high-temperature BaSiO3, chromium on the silicon site, 1 in 8 by HSE (remark: doubtful: two programs disagree under PBEsol) → maximum atom-resolved spin moment 1.607 μB